Calculated properties

DFT-r2SCAN gives Nb2Ti3V4 [P-3m1] a near-Fermi-level density of states (DOS, window half-width ≈ 0.2 eV) of 1.229 states/eV per atom, a Voigt–Reuss–Hill shear modulus of 46.77 GPa, an aggregate Young's modulus Y (VRH) of 127.2 GPa, an elastic constant C11 of 224.8 GPa, an elastic constant C12 of 93.37 GPa and an elastic constant C13 of 129.9 GPa.
DFT-r2SCAN gives CoNi4Pd [C2/m, #12] (-3% [100] uniaxial strain) a near-Fermi-level density of states (DOS, window half-width ≈ 0.2 eV) of 0.969 states/eV per atom, a spin polarization near the Fermi level of -71.27 %, a largest atomic spin magnetic moment of 2.015 Bohr magnetons, a strain energy of 4.350 meV atom⁻¹ and a uniaxial stress σ (positive in tension) of -3.963 GPa.
DFT-HSE06 predicts that BiLi3Se4 [I4/mmm, #139] has a near-Fermi-level density of states (DOS, window half-width ≈ 0.2 eV) of 0.531 states/eV per atom.
DFT-HSE06 predicts that IrSn2 [Fm-3m] (+0.75% biaxial strain in the (110) plane) has a near-Fermi-level density of states (DOS, window half-width ≈ 0.2 eV) of 0.347 states/eV per atom and an average Fermi velocity of 8.880 10⁵ m/s.
r2SCAN+rVV10 gives epsilon-Fe ([1-100] axis strained by +3%, remaining dimensions unchanged) a near-Fermi-level density of states (DOS, window half-width ≈ 0.2 eV) of 1.171 states/eV per atom, an average Fermi velocity of 3.648 10⁵ m/s, a strain energy of 15.61 meV atom⁻¹ and a uniaxial stress σ (positive in tension) of 16.39 GPa.
DFT (LDA) predicts that Mo4Co3Ir [Pmm2] has a near-Fermi-level density of states (DOS, window half-width ≈ 0.2 eV) of 0.945 states/eV per atom.
DFT-r2SCAN gives C3N2NbZr4 [R-3m, #166] a near-Fermi-level density of states (DOS, window half-width ≈ 0.2 eV) of 0.219 states/eV per atom.
DFT (LDA) predicts that FeRhPt [P4/nmm] has a near-Fermi-level density of states (DOS, window half-width ≈ 0.2 eV) of 1.144 states/eV per atom, a spin polarization near the Fermi level of 12.84 %, a largest atomic spin magnetic moment of 2.490 Bohr magnetons, an E_MCA (positive: easy axis, negative: easy plane) of 0.129 meV atom⁻¹, a magnetocrystalline anisotropy energy density (positive for an easy axis) of 1.547 MJ/m³ and a μ_orb of the most magnetic element of 0.082 Bohr magnetons.
rVV10 gives Al5Cr2V2 [Immm, #71] ((001)-plane biaxial strain: +1%) a near-Fermi-level density of states (DOS, window half-width ≈ 0.2 eV) of 0.828 states/eV per atom, a spin polarization near the Fermi level of -0.08 %, a largest atomic spin magnetic moment of 1.265 Bohr magnetons, a strain energy of 2.521 meV atom⁻¹ and a mean in-plane stress σ_∥ (positive = tensile) of 2.700 GPa.
SCAN predicts that Sn4B2TeSe [P-6m2] (on the lattice of Sn4C2TeSe) has a near-Fermi-level density of states (DOS, window half-width ≈ 0.2 eV) of 0.328 states/eV per atom.
r2SCAN+rVV10 gives Pt2NiAuAl6 [P3m1] a near-Fermi-level density of states (DOS, window half-width ≈ 0.2 eV) of 0.183 states/eV per atom.
WC gives Ag3Ir2Ni [C2/m, #12] a near-Fermi-level density of states (DOS, window half-width ≈ 0.2 eV) of 1.250 states/eV per atom.
WC gives Ba2CuF2O2 [I4/mmm, #139] (at 8 GPa) a near-Fermi-level density of states (DOS, window half-width ≈ 0.2 eV) of 0.102 states/eV per atom.
HSE12 gives Co2NiPt2 [R3m] a near-Fermi-level density of states (DOS, window half-width ≈ 0.2 eV) of 0.347 states/eV per atom, a spin polarization near the Fermi level of -32.69 % and a largest atomic spin magnetic moment of 2.393 Bohr magnetons.
DFT-r2SCAN predicts that AlCo6 [R-3, #148] (at 6 GPa) has a near-Fermi-level density of states (DOS, window half-width ≈ 0.2 eV) of 0.960 states/eV per atom, a spin polarization near the Fermi level of -70.26 % and a largest atomic spin magnetic moment of 1.868 Bohr magnetons.
r2SCAN-L gives Bi2InZn2 [I4/mmm, #139] a near-Fermi-level density of states (DOS, window half-width ≈ 0.2 eV) of 0.343 states/eV per atom.